First-principles data

Q: What does band alignment in G0W0 (on r2SCAN's bands) give for the (110) surface plane of chalcopyrite As₂BeGe?
A: The G0W0 electron affinity of the most stable surface is 4.35 eV.

Task: estimate the G₀W₀@r2SCAN, with the vacuum from r2SCAN result for the (110) surface plane of pyrochlore O₇Sm₂Sn₂ (remark: 4f levels left out).
Answer: G0W0 electron affinity of the most stable surface 1.99 eV and G₀W₀ ionization energy (IE) of the lowest-energy facet 7.07 eV

Task: estimate the G₀W₀@r2SCAN, with the vacuum from r2SCAN result for the (111̄) surface plane of AsLaO₃ (space group P2₁/m, No. 11).
Answer: G0W0 electron affinity of the most stable surface 1.79 eV and G₀W₀ ionization energy (IE) of the lowest-energy facet 6.66 eV

Task: estimate the G₀W₀@r2SCAN, with the vacuum from r2SCAN result for the (001) surface plane of O₃SiSr (space group P2₁2₁2₁, No. 19).
Answer: G0W0 electron affinity of the most stable surface 0.06 eV and G₀W₀ ionization energy (IE) of the lowest-energy facet 7.93 eV

Task: estimate the G₀W₀@r2SCAN, with the vacuum from r2SCAN result for the (110) surface plane of GaN₂Y (space group Pmc2₁, No. 26).
Answer: G0W0 electron affinity of the most stable surface 2.17 eV and G₀W₀ ionization energy (IE) of the lowest-energy facet 4.49 eV

Task: estimate the G₀W₀@r2SCAN, with the vacuum from r2SCAN result for the (213̄4) surface plane of AlO₆Sc₃ (space group R3̄, No. 148).
Answer: G0W0 electron affinity of the most stable surface 0.30 eV and G₀W₀ ionization energy (IE) of the lowest-energy facet 7.57 eV

Q: What does G₀W₀@r2SCAN, with the vacuum from r2SCAN give for the (001) surface plane of CaLu₂O₄ (space group Pnma, No. 62)?
A: The G0W0 electron affinity of the most stable surface is 1.07 eV and the G₀W₀ ionization energy (IE) of the lowest-energy facet is 7.23 eV.

Q: What does G₀W₀@r2SCAN, with the vacuum from r2SCAN give for the (001) surface of Zr3GeO8 (space group I-42m)?
A: The G0W0 electron affinity of the most stable surface is 2.87 eV and the G₀W₀ ionization energy (IE) of the lowest-energy facet is 9.02 eV.

Task: estimate the G₀W₀@r2SCAN, with the vacuum from r2SCAN result for the (100) surface plane of Ca₂GeO₄ (space group Pnma, No. 62).
Answer: G0W0 electron affinity of the most stable surface 0.02 eV and G₀W₀ ionization energy (IE) of the lowest-energy facet 6.50 eV

Task: estimate the G₀W₀@r2SCAN, with the vacuum from r2SCAN result for the (110) surface plane of pyrochlore O₇Ti₂Tm₂ (remark: 4f levels left out).
Answer: G0W0 electron affinity of the most stable surface 2.60 eV and G₀W₀ ionization energy (IE) of the lowest-energy facet 7.28 eV